{"compound": "CaAuBi2", "space_group": "P4/nmm, No. 129", "system": "(101) surface, 12.6 Å thick", "method": "DFT-PBEsol", "density of states within about 0.2 eV of the Fermi level [states/eV per atom]": 0.454}
{"compound": "L12 AuCu3", "space_group": "Pm-3m", "system": "Ir substituting for Cu, 1 in 24", "method": "hybrid DFT (HSE06)", "remark": "doubtful: it includes the strain energy of another functional's geometry", "substitution energy [eV]": 0.87}
{"compound": "Rb3KIn4Sb4H4", "space_group": "R3m", "method": "DFT-PBEsol", "energy of mixing from KInSbH and RbInSbH in the R3m structure [meV/atom]": 0.236}
{"compound": "ordered InP0.5Sb0.5", "space_group": "P-1, No. 2", "method": "AM05", "density of states within about 0.4 eV of the Fermi level [states/eV per atom]": 0.327}